ordered AgIn0.5Ga0.5Te2 (I-4); r²SCAN; r2SCAN-BTE phonon thermal conductivity at room temperature, maximised over all directions: 1.75 W/mK
Zn2GeTe4 (I-4), temperature: 300; r²SCAN; r2SCAN-BTE phonon thermal conductivity at room temperature, maximised over all directions: 5.30 W/mK; isotopically pure average lattice thermal conductivity at room temperature (r2SCAN, BTE): 4.92 W/mK; r2SCAN BTE 4ph share of heat-carrying phonon scattering at room temperature: 8.2 %; Λ at κ_cum/κ_L = 0.5 (r2SCAN phonon BTE, 300 K): 70.9 nm; κ_L along a at room temperature (BTE, r2SCAN): 5.30 W/mK; b-axis κ_l at room temperature obtained by solving the BTE with the r²SCAN functional: 5.30 W/mK
Al3CuAs2Se2 (P-4m2); r²SCAN; r2SCAN-BTE phonon thermal conductivity at room temperature, maximised over all directions: 12.36 W/mK
Cs2SiSe3 (C2/m); r²SCAN+rVV10; r2SCAN-BTE phonon thermal conductivity at room temperature, maximised over all directions: 0.66 W/mK
ZnCu2GeTe2S2 (P1), temperature: 300; r²SCAN; r2SCAN-BTE phonon thermal conductivity at room temperature, maximised over all directions: 6.60 W/mK; isotopically pure average lattice thermal conductivity at room temperature (r2SCAN, BTE): 6.21 W/mK; r2SCAN BTE 4ph share of heat-carrying phonon scattering at room temperature: 11.6 %; Λ at κ_cum/κ_L = 0.5 (r2SCAN phonon BTE, 300 K): 111.6 nm; κ_L along a at room temperature (BTE, r2SCAN): 6.02 W/mK; b-axis κ_l at room temperature obtained by solving the BTE with the r²SCAN functional: 5.93 W/mK
YAG (Al5Y3O12) (Ia-3d); r²SCAN; r2SCAN-BTE phonon thermal conductivity at room temperature, maximised over all directions: 9.56 W/mK
LiCaN (Pnma); r²SCAN; r2SCAN-BTE phonon thermal conductivity at room temperature, maximised over all directions: 11.87 W/mK
InScS3 (R3m), temperature: 300; r²SCAN+rVV10; r2SCAN-BTE phonon thermal conductivity at room temperature, maximised over all directions: 13.88 W/mK; isotopically pure average lattice thermal conductivity at room temperature (r2SCAN, BTE): 10.02 W/mK; r2SCAN BTE 4ph share of heat-carrying phonon scattering at room temperature: 8.9 %; Λ at κ_cum/κ_L = 0.5 (r2SCAN phonon BTE, 300 K): 46.0 nm; κ_L along a at room temperature (BTE, r2SCAN): 13.88 W/mK; b-axis κ_l at room temperature obtained by solving the BTE with the r²SCAN functional: 13.88 W/mK
ordered CuGa0.5Al0.5Te2 (I-4), temperature: 300; r²SCAN; r2SCAN-BTE phonon thermal conductivity at room temperature, maximised over all directions: 11.15 W/mK; isotopically pure average lattice thermal conductivity at room temperature (r2SCAN, BTE): 11.33 W/mK; r2SCAN BTE 4ph share of heat-carrying phonon scattering at room temperature: 15.5 %; Λ at κ_cum/κ_L = 0.5 (r2SCAN phonon BTE, 300 K): 221.7 nm; κ_L along a at room temperature (BTE, r2SCAN): 11.15 W/mK; b-axis κ_l at room temperature obtained by solving the BTE with the r²SCAN functional: 11.15 W/mK
ReLa2O5 (I4/m); r²SCAN; r2SCAN-BTE phonon thermal conductivity at room temperature, maximised over all directions: 6.25 W/mK
Ca2Ni3O8 (C2/m); r²SCAN+rVV10; r2SCAN-BTE phonon thermal conductivity at room temperature, maximised over all directions: 23.83 W/mK
Sr2YTaO6 (P21/c); r²SCAN; r2SCAN-BTE phonon thermal conductivity at room temperature, maximised over all directions: 3.29 W/mK